Simulation summary

ordered Ba0.75Ca0.25 (No. 225) by LDA -> electronic density of states near the Fermi level (within about 0.2 eV) 1.617 states/eV per atom, mean Fermi velocity ⟨vF⟩ 2.221 10⁵ m/s
VNbWC3 (I4mm), +0.5% uniaxial strain along [100] by r2SCAN+SOC -> electronic density of states near the Fermi level (within about 0.2 eV) 0.460 states/eV per atom, E(ε) − E(0) 0.369 meV atom⁻¹, uniaxial stress σ (positive in tension) 2.336 GPa
Ag2AlLu (No. 225) by PBEsol -> electronic density of states near the Fermi level (within about 0.2 eV) 0.359 states/eV per atom, mean Fermi velocity ⟨vF⟩ 7.064 10⁵ m/s, direction-averaged Drude plasma frequency 5.280 eV, mean ρ0 × λ over crystal directions 13.55 10⁻¹⁶ Ω m²
AuHf4Ir (No. 123), +3% strain applied along the [001] axis by HSE06 -> electronic density of states near the Fermi level (within about 0.2 eV) 0.343 states/eV per atom, uniaxial stress σ (positive in tension) 3.712 GPa
CSb2Ti6 (No. 189) by r2SCAN+SOC -> electronic density of states near the Fermi level (within about 0.2 eV) 0.854 states/eV per atom
HfRu3Ta2 (No. 123) by r²SCAN -> electronic density of states near the Fermi level (within about 0.2 eV) 1.035 states/eV per atom, direction-averaged Drude plasma frequency 4.744 eV, intraband plasma energy for polarisation parallel to the basal plane 5.255 eV, ħω_p,c 3.506 eV, mean ρ0 × λ over crystal directions 9.140 10⁻¹⁶ Ω m², in-plane ρ0 × λ (⊥ c) 7.408 10⁻¹⁶ Ω m²
AgMg2Y (No. 216) by LDA -> electronic density of states near the Fermi level (within about 0.2 eV) 0.642 states/eV per atom, mean Fermi velocity ⟨vF⟩ 4.120 10⁵ m/s
CaMg2Pt2 (No. 139) by LDA -> electronic density of states near the Fermi level (within about 0.2 eV) 0.351 states/eV per atom